- VZn3Ga3 [R-3m]: r²SCAN bulk modulus B0 105 GPa
- AlNbO4 [P2]: MACE-MPA-0 (machine-learned potential) bulk modulus B0 18 GPa